When NaCuO (I4/mmm, no. 139) (temperature: 300, mass of: Na, mass: 39.1) is calculated with Boltzmann equation in r2SCAN+U, with Na's mass set to 39.1, the r2SCAN+U Boltzmann-transport lattice thermal conductivity κ$_{lat}$ at room temperature, averaged over x, y and z, with the mass of one element artificially changed is 4.54 W/m-K, the maximum directional κ$_{lat}$ at room temperature from the phonon BTE with r²SCAN+U force constants and an artificial mass for one element is 4.67 W/m-K, the lattice thermal conductivity along the least conductive direction at room temperature (BTE, r2SCAN+U, atomic mass of one element modified) is 4.27 W/m-K, the ratio of κ$_{ph}$ in the most conductive direction to that in the least conductive at room temperature with one element assigned a different mass (BTE, r2SCAN with Hubbard U) is 1.09, the average κ$_L$ without isotope scattering at room temperature (r2SCAN+U BTE, one element's mass changed) is 4.58 W/m-K and the mean relative phonon linewidth at room temperature (BTE, r2SCAN+U, one element's mass changed) is 1.90 %.
When bunsenite (NiO) (temperature: 300, mass of: O, mass: 4.0) is calculated with Boltzmann equation in r2SCAN+U, with O's mass set to 4 (remark: without scattering by spins), the r2SCAN+U Boltzmann-transport lattice thermal conductivity κ$_{lat}$ at room temperature, averaged over x, y and z, with the mass of one element artificially changed is 88.53 W/m-K, the maximum directional κ$_{lat}$ at room temperature from the phonon BTE with r²SCAN+U force constants and an artificial mass for one element is 88.53 W/m-K, the lattice thermal conductivity along the least conductive direction at room temperature (BTE, r2SCAN+U, atomic mass of one element modified) is 88.53 W/m-K, the ratio of κ$_{ph}$ in the most conductive direction to that in the least conductive at room temperature with one element assigned a different mass (BTE, r2SCAN with Hubbard U) is 1.00, the average κ$_L$ without isotope scattering at room temperature (r2SCAN+U BTE, one element's mass changed) is 120.95 W/m-K and the κ$_L$ along a at room temperature (r2SCAN+U BTE, one element's mass changed) is 88.53 W/m-K.
We ran Boltzmann equation in r2SCAN+U, with Rh's mass set to 204 on RhVO4 (Cmcm) (temperature: 300, grain: 50, mass of: Rh, mass: 204.0) and found that its r2SCAN+U Boltzmann-transport lattice thermal conductivity κ$_{lat}$ at room temperature, averaged over x, y and z, with the mass of one element artificially changed is 35.32 W/m-K, its maximum directional κ$_{lat}$ at room temperature from the phonon BTE with r²SCAN+U force constants and an artificial mass for one element is 47.56 W/m-K, its lattice thermal conductivity along the least conductive direction at room temperature (BTE, r2SCAN+U, atomic mass of one element modified) is 28.86 W/m-K, its ratio of κ$_{ph}$ in the most conductive direction to that in the least conductive at room temperature with one element assigned a different mass (BTE, r2SCAN with Hubbard U) is 1.65, its average κ$_L$ without isotope scattering at room temperature (r2SCAN+U BTE, one element's mass changed) is 35.34 W/m-K and its mean relative phonon linewidth at room temperature (BTE, r2SCAN+U, one element's mass changed) is 0.70 %.
We ran Boltzmann equation in r2SCAN+U, with Nb's mass set to 181 on Nb2V4O9 (P-3c1) (temperature: 300, grain: 50, mass of: Nb, mass: 181.0) (remark: without scattering by spins) and found that its r2SCAN+U Boltzmann-transport lattice thermal conductivity κ$_{lat}$ at room temperature, averaged over x, y and z, with the mass of one element artificially changed is 7.89 W/m-K, its maximum directional κ$_{lat}$ at room temperature from the phonon BTE with r²SCAN+U force constants and an artificial mass for one element is 7.95 W/m-K, its lattice thermal conductivity along the least conductive direction at room temperature (BTE, r2SCAN+U, atomic mass of one element modified) is 7.78 W/m-K, its ratio of κ$_{ph}$ in the most conductive direction to that in the least conductive at room temperature with one element assigned a different mass (BTE, r2SCAN with Hubbard U) is 1.02, its average κ$_L$ without isotope scattering at room temperature (r2SCAN+U BTE, one element's mass changed) is 7.93 W/m-K and its κ$_L$ along a at room temperature (r2SCAN+U BTE, one element's mass changed) is 7.95 W/m-K.
We ran Boltzmann equation in r2SCAN+U, with Cs's mass set to 23 on langbeinite-type Cs$_2$Ni$_2$Mo$_3$O$_{12}$ (temperature: 300, mass of: Cs, mass: 23.0) (remark: without scattering by spins) and found that its r2SCAN+U Boltzmann-transport lattice thermal conductivity κ$_{lat}$ at room temperature, averaged over x, y and z, with the mass of one element artificially changed is 1.02 W/m-K, its maximum directional κ$_{lat}$ at room temperature from the phonon BTE with r²SCAN+U force constants and an artificial mass for one element is 1.02 W/m-K, its lattice thermal conductivity along the least conductive direction at room temperature (BTE, r2SCAN+U, atomic mass of one element modified) is 1.02 W/m-K, its ratio of κ$_{ph}$ in the most conductive direction to that in the least conductive at room temperature with one element assigned a different mass (BTE, r2SCAN with Hubbard U) is 1.00, its average κ$_L$ without isotope scattering at room temperature (r2SCAN+U BTE, one element's mass changed) is 1.02 W/m-K and its κ$_L$ along a at room temperature (r2SCAN+U BTE, one element's mass changed) is 1.02 W/m-K.
We ran Boltzmann equation in r2SCAN+U, with H's mass set to 16 on MoO(OH) (Pmn2$_1$, no. 31) (temperature: 300, mass of: H, mass: 16.0) (remark: without scattering by spins) and found that its r2SCAN+U Boltzmann-transport lattice thermal conductivity κ$_{lat}$ at room temperature, averaged over x, y and z, with the mass of one element artificially changed is 26.65 W/m-K, its maximum directional κ$_{lat}$ at room temperature from the phonon BTE with r²SCAN+U force constants and an artificial mass for one element is 28.46 W/m-K, its lattice thermal conductivity along the least conductive direction at room temperature (BTE, r2SCAN+U, atomic mass of one element modified) is 25.11 W/m-K, its ratio of κ$_{ph}$ in the most conductive direction to that in the least conductive at room temperature with one element assigned a different mass (BTE, r2SCAN with Hubbard U) is 1.13, its average κ$_L$ without isotope scattering at room temperature (r2SCAN+U BTE, one element's mass changed) is 27.84 W/m-K and its κ$_L$ along a at room temperature (r2SCAN+U BTE, one element's mass changed) is 26.37 W/m-K.